Simulation summary

Crystal  Symmetry  Functional  Result  expt.
Ru2GeSi  P21/m  PET-OMat-S (machine-learned potential)  VRH shear modulus G 87.99 GPa; VRH Young's modulus 229.1 GPa; polycrystalline Poisson's ratio ν (Hill average) 0.302; polycrystalline longitudinal sound velocity 5.946 km s⁻¹; vt (polycrystal) 3.167 km s⁻¹; θD from the mean sound velocity 433.7 K  -
LuSi2NbO8  I-4m2  MACE-MPA-0+D3(BJ) (machine-learned potential)  VRH shear modulus G 93.99 GPa; VRH Young's modulus 245.5 GPa; single-crystal elastic constant C11 388.6 GPa; single-crystal elastic constant C12 69.95 GPa; single-crystal elastic constant C13 135.9 GPa; single-crystal elastic constant C33 459.4 GPa  -
Nb3VWC5  R3m  PET-OMat-S (machine-learned potential)  VRH shear modulus G 163.2 GPa; VRH Young's modulus 413.4 GPa; single-crystal elastic constant C11 500.6 GPa; single-crystal elastic constant C12 178.5 GPa; single-crystal elastic constant C13 207.2 GPa; single-crystal elastic constant C33 473.8 GPa  -
Mg4HgO5  Immm  SevenNet-l3i5+D3(BJ) (machine-learned potential)  VRH shear modulus G 67.38 GPa; VRH Young's modulus 176.8 GPa; polycrystalline Poisson's ratio ν (Hill average) 0.312; polycrystalline longitudinal sound velocity 6.464 km s⁻¹; vt (polycrystal) 3.381 km s⁻¹; θD from the mean sound velocity 511.9 K  -
Ni  Fm-3m  EAM (force field)  VRH shear modulus G 85.31 GPa; VRH Young's modulus 221.1 GPa; single-crystal elastic constant C11 244.2 GPa; single-crystal elastic constant C12 148.8 GPa; single-crystal elastic constant C44 125.9 GPa; polycrystalline Poisson's ratio ν (Hill average) 0.296  shear modulus = 80 GPa, Young's modulus = 210 GPa (298 K), C11 = 250 GPa (298 K), C12 = 147.3 GPa (fcc), C44 = 123.5 GPa (fcc, single crystal, 300 K, adiabatic), Poisson's ratio = 0.304 (A1 (fcc))
CdZnS2  P3m1  Stillinger-Weber (force field)  VRH shear modulus G 38.28 GPa; VRH Young's modulus 98.90 GPa; single-crystal elastic constant C11 138.4 GPa; single-crystal elastic constant C12 52.41 GPa; single-crystal elastic constant C13 48.91 GPa; single-crystal elastic constant C33 135.2 GPa  -
CsBiMo2O8  P-3m1  PET-OMat-S (machine-learned potential)  VRH shear modulus G 10.49 GPa; VRH Young's modulus 26.94 GPa; single-crystal elastic constant C11 49.03 GPa; single-crystal elastic constant C12 22.89 GPa; single-crystal elastic constant C13 11.19 GPa; single-crystal elastic constant C33 21.12 GPa  -
ZrCrN2  P4/mmm  SevenNet-l3i5 (machine-learned potential)  VRH shear modulus G 86.74 GPa; VRH Young's modulus 230.8 GPa; single-crystal elastic constant C11 343.5 GPa; single-crystal elastic constant C12 190.6 GPa; single-crystal elastic constant C13 137.8 GPa; single-crystal elastic constant C33 427.3 GPa  -
Ni2GeSi  Pmn21  MACE-MPA-0 (machine-learned potential)  VRH shear modulus G 63.50 GPa; VRH Young's modulus 166.6 GPa; polycrystalline Poisson's ratio ν (Hill average) 0.312; polycrystalline longitudinal sound velocity 5.742 km s⁻¹; vt (polycrystal) 3.002 km s⁻¹; θD from the mean sound velocity 426.9 K  -
TiMoGeSi3  Amm2  PET-OMat-S (machine-learned potential)  VRH shear modulus G 107.8 GPa; VRH Young's modulus 263.0 GPa; polycrystalline Poisson's ratio ν (Hill average) 0.220; polycrystalline longitudinal sound velocity 7.180 km s⁻¹; vt (polycrystal) 4.301 km s⁻¹; θD from the mean sound velocity 583.9 K  -
Ge3S2Se  P-3m1  r2SCAN  VRH shear modulus G 48.40 GPa; VRH Young's modulus 116.8 GPa; single-crystal elastic constant C11 126.7 GPa; single-crystal elastic constant C12 28.18 GPa; single-crystal elastic constant C13 44.43 GPa; single-crystal elastic constant C33 110.9 GPa  -
orthorhombic GeS  -  LDA  VRH shear modulus G 32.86 GPa; VRH Young's modulus 79.43 GPa; polycrystalline Poisson's ratio ν (Hill average) 0.209  -
FeCo2Cu  P4/mmm  PET-OMat-S (machine-learned potential)  VRH shear modulus G 76.68 GPa; VRH Young's modulus 200.6 GPa; single-crystal elastic constant C11 240.9 GPa; single-crystal elastic constant C12 132.6 GPa; single-crystal elastic constant C13 153.3 GPa; single-crystal elastic constant C33 205.2 GPa  -
Cs2LiBiI6  P4/mmm  PET-OMat-S (machine-learned potential)  VRH shear modulus G 4.54 GPa; VRH Young's modulus 11.94 GPa; single-crystal elastic constant C11 34.16 GPa; single-crystal elastic constant C12 5.93 GPa; single-crystal elastic constant C13 5.30 GPa; single-crystal elastic constant C33 10.41 GPa  -
NaPd4Sb2  R-3m  SevenNet-0 (machine-learned potential)  VRH shear modulus G 12.70 GPa; VRH Young's modulus 35.69 GPa; single-crystal elastic constant C11 135.0 GPa; single-crystal elastic constant C12 89.59 GPa; single-crystal elastic constant C13 34.77 GPa; single-crystal elastic constant C33 58.78 GPa  -
B4 MgSe  -  PBE  VRH shear modulus G 15.90 GPa; VRH Young's modulus 42.71 GPa; single-crystal elastic constant C11 68.48 GPa; single-crystal elastic constant C12 37.46 GPa; single-crystal elastic constant C13 31.81 GPa  -